According to DD-r²SCAN, the Ga–vacancy complex (Ga_Al–V_O) in theta-Al2O3 (in its lowest form at each charge) (remark: not checked against measurements) has a minimum eigenvalue of the elastic dipole tensor P(q = -2), electron chemical potential at the VBM (positive for a defect that expands the host) of 9.9 eV, a P2 (principal elastic dipole components ordered P1 ≤ P2 ≤ P3, positive = expansive), q = -2, EF = E_VBM of 10.2 eV and a largest elastic dipole eigenvalue at charge -2, Fermi energy at the valence-band maximum (positive if the lattice expands) of 18.4 eV. At the DD-r²SCAN level, the Ga–Nb complex (Ga_Zr–Nb_Zr) in monoclinic ZrO2 (No. 14) (in its lowest form at each charge) (remark: not checked against measurements) shows an algebraically smallest eigenvalue of Pij, the elastic dipole tensor, in the 0 charge state (positive if the crystal expands) of -16.7 eV, a middle principal value of the elastic dipole tensor Pij at q = 0 (positive = expands the crystal) of -9.9 eV and an elastic dipole tensor, max. principal value (q = 0, > 0 for expansion) of -3.4 eV. According to DD-r²SCAN, the Si–O complex (Si_Ge–O_i) in diamond-cubic Ge (No. 227) (in its lowest form at each charge) has an algebraically smallest eigenvalue of Pij, the elastic dipole tensor, in the 0 charge state (positive if the crystal expands) of 0.7 eV, a middle principal value of the elastic dipole tensor Pij at q = 0 (positive = expands the crystal) of 1.0 eV and an elastic dipole tensor, max. principal value (q = 0, > 0 for expansion) of 13.6 eV. According to hybrid DFT (HSE06), F on C's site next to Si on C's site in 4H-SiC (P63mc) (in its lowest form at each charge) (remark: not checked against measurements) has a minimum eigenvalue of the elastic dipole tensor P(q = +1), electron chemical potential at the VBM (positive for a defect that expands the host) of 10.7 eV, a P2 (principal elastic dipole components ordered P1 ≤ P2 ≤ P3, positive = expansive), q = +1, EF = E_VBM of 27.0 eV and a largest elastic dipole eigenvalue at charge +1, Fermi energy at the valence-band maximum (positive if the lattice expands) of 41.8 eV. At the DD-r²SCAN level, Ge on C's site next to Mg on C's site in C (Fd-3m) (in its lowest form at each charge) shows a minimum eigenvalue of the elastic dipole tensor P(q = +1), electron chemical potential at the VBM (positive for a defect that expands the host) of 19.3 eV, a P2 (principal elastic dipole components ordered P1 ≤ P2 ≤ P3, positive = expansive), q = +1, EF = E_VBM of 66.6 eV and a largest elastic dipole eigenvalue at charge +1, Fermi energy at the valence-band maximum (positive if the lattice expands) of 70.0 eV. According to DD-r²SCAN, the Au–Mn complex (Au_Si–Mn_i) in Si-I (in its lowest form at each charge) has an algebraically smallest eigenvalue of Pij, the elastic dipole tensor, in the 0 charge state (positive if the crystal expands) of 1.6 eV, a middle principal value of the elastic dipole tensor Pij at q = 0 (positive = expands the crystal) of 8.6 eV and an elastic dipole tensor, max. principal value (q = 0, > 0 for expansion) of 10.5 eV. At the DD-r²SCAN level, the Ga–Mg complex (Ga_Si–Mg_Si) in alpha-quartz SiO2 (No. 154) (in its lowest form at each charge) (remark: depends on the cell's size; not checked against measurements) shows a minimum eigenvalue of the elastic dipole tensor P(q = -1), electron chemical potential at the VBM (positive for a defect that expands the host) of -9.9 eV, a P2 (principal elastic dipole components ordered P1 ≤ P2 ≤ P3, positive = expansive), q = -1, EF = E_VBM of 12.2 eV and a largest elastic dipole eigenvalue at charge -1, Fermi energy at the valence-band maximum (positive if the lattice expands) of 16.9 eV. At the DD-r²SCAN level, S on N's site next to a vacancy of Al in wurtzite AlN (P63mc) (in its lowest form at each charge) (remark: not checked against measurements) shows a minimum eigenvalue of the elastic dipole tensor P(q = -2), electron chemical potential at the VBM (positive for a defect that expands the host) of 1.4 eV, a P2 (principal elastic dipole components ordered P1 ≤ P2 ≤ P3, positive = expansive), q = -2, EF = E_VBM of 24.4 eV and a largest elastic dipole eigenvalue at charge -2, Fermi energy at the valence-band maximum (positive if the lattice expands) of 26.5 eV.